First-principles data

When a copper-for-molybdenum substitution in dimolybdenum carbide (Mo₂C) (P-31m, no. 162) (substituted fraction x = 1/18) is calculated with PBEsol (remark: doubtful), the ΔE_sub is 1.45 eV. When a silver-for-gold substitution (11-fold site) in MgAu₇Al₂ (Fmmm, no. 69) (substituted fraction x = 1/21) is calculated with PET-OMat-S (machine-learned potential), the ΔE_sub is 0.37 eV. We ran PBEsol on a chlorine-for-sulfur substitution (site 2 of 7) in TiSn₃S₇Te (P3m1, no. 156) (substituted fraction x = 1/21) (remark: doubtful: it includes the strain energy of another functional's geometry) and found that its ΔE_sub is -0.40 eV. When Te substituting for Se (next to 3 W) in TaWS2Se2 (R3m) (1 in 8) is calculated with PET-MAD-S 1.6 (machine-learned potential) (remark: doubtful: it includes the strain energy of another functional's geometry), the ΔE_sub is 0.89 eV. When Sb substituting for Ti in NiAs-type TiSe (P63/mmc) (1 in 18) is calculated with MACE-MPA-0 (machine-learned potential), the ΔE_sub is 3.57 eV. We ran MACE-MPA-0 (machine-learned potential) on a carbon-for-nitrogen substitution (next to 2 Ge and 2 Si) in SnGe₂Si₃N₈ (Imm2, no. 44) (substituted fraction x = 1/16) and found that its ΔE_sub is 2.31 eV. We ran PBEsol on a copper-for-zinc substitution (site 2 of 2) in Pd₁₂Zn₃Bi (P4/mmm, no. 123) (substituted fraction x = 1/6) and found that its ΔE_sub is 1.10 eV. We ran r2SCAN+SOC on W substituting for Mo in Mo2GaC MAX phase (P63/mmc) (1 in 16) and found that its ΔE_sub is 0.45 eV. When B substituting for C (site 2 of 3) in Ti4W4C5 (R3m) (1 in 10) is calculated with r2SCAN+D3(BJ), the ΔE_sub is 0.43 eV. We ran r²SCAN on P substituting for N in AgBC4N4 (P-43m) (1 in 16) and found that its ΔE_sub is 1.51 eV. We ran LDA on a sulfur-for-selenium substitution in Sc₂Se (P6₃/mmc, no. 194) (substituted fraction x = 1/8) and found that its ΔE_sub is -0.81 eV. We ran r²SCAN on a phosphorus-for-selenium substitution in Ni₃InSnSe₂ (R-3m, no. 166) (substituted fraction x = 1/8) and found that its ΔE_sub is -0.04 eV. When a gallium-for-silicon substitution in CeMo₂CSi₂ (P4/mmm, no. 123) (substituted fraction x = 1/8) is calculated with r2SCAN+D3(BJ)-ATM, the ΔE_sub is 0.37 eV. We ran r²SCAN on a selenium-for-tungsten substitution in tungsten diarsenide (WAs₂) (C2/m, no. 12) (substituted fraction x = 1/12) and found that its ΔE_sub is 2.42 eV. When a zinc-for-aluminum substitution (5-fold site) in La₂Ag₂Al₃ (C2/m, no. 12) (substituted fraction x = 1/12) is calculated with r²SCAN, the ΔE_sub is 0.21 eV. We ran HSE06 on an arsenic-for-germanium substitution in ordered Si₀.₅Ge₀.₂₅Sn₀.₂₅ (P-3m1, no. 164) (substituted fraction x = 1/8) (remark: doubtful: it includes the strain energy of another functional's geometry) and found that its ΔE_sub is 0.58 eV.